DFT results

Formula & Symmetry & System & Method & Remark & Result & experimental value \\
\hline
trigonal YGeTaO$_6$ & #149 & - & GGA-PBEsol & - & conduction-band effective mass 0.61 m_e & - \\
CoAgCu2 & P2/m & - & PBEsol+SOC & - & magnetization M 0.35 μB per atom & - \\
Zr2PtPdGa2 & P-6m2 & - & r2SCAN meta-GGA & - & calculated E$_{gap}$ 0.00 eV & - \\
tetragonal Ta$_2$MnPt$_9$ & #123 & - & r2SCAN meta-GGA & - & magnetization M 0.41 μB per atom & - \\
orthorhombic TaW$_3$ & #71 & (100) biaxial strain, ε = +1.5% & EAM (force field) & - & energy relative to the unstrained structure 10.23 meV/atom; average of the two in-plane principal stresses (tension taken as positive) 6.620 GPa & - \\
cubic LiNbRhGa & #216 & - & HSE06 hybrid DFT & - & volume per atom 14.0 Å3/atom & - \\
Na4Co3IrTe8 & R-3m & - & r2SCAN meta-GGA & - & D$_{calc}$ 5.410 g/cm^3; mean distance to the closest neighbouring atom 2.693 Å; lattice parameter along the a axis 7.826 Å; unit-cell edge length c 25.72 Å; mean Na-site bond distance (CN = 2) 2.982 Å & - \\
hexagonal TlIrS$_2$ & #194 & - & BEEF-vdW & - & volume per atom 21.4 Å3/atom & - \\
rhombohedral Na$_2$LiCu$_3$Si$_6$ & #155 & - & PET-OMat-S (machine-learned potential) & - & volume per atom 21.8 Å3/atom & - \\
rhombohedral Fe$_6$NO & #148 & - & PBEsol+DMFT & - & maximum dynamically screened moment of a d shell in the paramagnetic state 1.543 μB; max. instantaneous d moment 2.287 μB; ratio of the quasiparticle effective mass to the band mass 3.644 & - \\
orthorhombic Zr$_3$GaC & #63 & - & TM & doubtful: it includes the strain energy of another functional's geometry & enthalpy of formation -0.79 eV per atom & - \\
orthorhombic Pd$_2$FeCo & #44 & constrained to the Mn$_2$FeCo lattice & HSE03 & - & magnetization M 1.45 μB per atom & - \\
PuPt5 & R3m & - & PBEsol+SOC & - & electronic density of states near the Fermi level (within about 0.4 eV) 1.497 states/eV per atom; maximum local spin moment 4.041 μB; maximum absolute site-resolved orbital moment m$_{orb}$ 3.099 μB & - \\
orthorhombic PbZn$_2$O$_3$ & #71 & - & r2SCAN meta-GGA & doubtful & hole effective mass (harmonic mean over directions) 0.939 m_e & - \\
orthorhombic SrAg$_2$SiTe$_4$ & #23 & - & r2SCAN+D4 & - & volume per atom 30.4 Å3/atom & - \\
orthorhombic Fe$_3$PtNi$_2$ & #65 & +1.2% shear, axes [001] and [100] & AM05 & - & magnetization M 1.61 μB per atom & - \\
orthorhombic K$_8$NaLi$_3$P$_4$ & #44 & - & evGW0@PBEsol & - & calculated lowest direct bandgap 1.244 eV & - \\
Au6ZnGa & Pmmm & - & GGA-PBEsol & - & volume per atom 16.4 Å3/atom & - \\
tetragonal CrCo$_2$Ni$_9$ & #123 & - & MEAM (force field) & without LO-TO splitting & highest Γ-point phonon frequency 311 cm^-1 & - \\
orthorhombic GaSc$_2$B$_2$P$_4$N & #44 & - & r2SCAN meta-GGA & - & volume per atom 16.2 Å3/atom & - \\
CoZrO3 & R-3 & - & rigid-ion Morse (force field) & - & volume per atom 12.0 Å3/atom & - \\
rhombohedral Ge$_2$MnTe$_4$ & #166 & (0001) biaxial strain, ε$_∥$ = +1.5%, ε$_⊥$ = 0 & r2SCAN+rVV10 & - & magnetization M 0.50 μB per atom & - \\
tetragonal FePdPt$_2$Ni$_4$ & #115 & - & GGA-PBEsol & - & magnetization M 0.83 μB per atom & - \\
monoclinic Zr$_2$Au$_4$Mg$_3$ & #12 & constrained to the Zr$_2$Au$_4$Zn$_3$ lattice & HSE06 hybrid DFT & - & electronic density of states near the Fermi level (within about 0.2 eV) 0.437 states/eV per atom & - \\
tetragonal MnSn$_2$ & #140 & (110) biaxial strain, ε = -1.2% & optB88-vdW & - & electronic density of states near the Fermi level (within about 0.2 eV) 0.667 states/eV per atom; DOS spin polarization near E$_F$ -16.49 %; maximum local spin moment 2.645 μB & unstrained MnSn2 (tetragonal, I4/mcm): ordered moment 2.3 μB (for Mn, neutron diffraction) \\
tetragonal Mo$_2$Al$_3$ & #139 & (001) biaxial strain, ε = +2.4% & r2SCAN meta-GGA & - & volume per atom 15.7 Å3/atom & - \\
tetragonal Sc$_4$CPb$_2$ & #139 & - & HSEsol & - & volume per atom 21.0 Å3/atom & - \\
orthorhombic Pt$_2$SiSn & #43 & - & r2SCAN meta-GGA & - & electronic density of states near the Fermi level (within about 0.4 eV) 0.371 states/eV per atom & - \\
trigonal CaAt$_2$ & #164 & (0001) biaxial strain, ε = +1% & MS1 & - & hole effective mass (harmonic mean over directions) 0.641 m_e & - \\
orthorhombic TiSi$_2$O$_6$ & #21 & - & GGA-PBEsol & - & volume per atom 15.7 Å3/atom & - \\
Fe6SnSi & P4/mmm & +2.4% uniaxial strain along [110] & PBEsol+DMFT & - & maximum dynamically screened moment of a d shell in the paramagnetic state 2.419 μB; max. instantaneous d moment 2.650 μB & - \\
wurtzite ZnSe & P63mc & - & r2SCAN-L & - & E − E$_{rocksalt}$ -304.4 meV/atom & - \\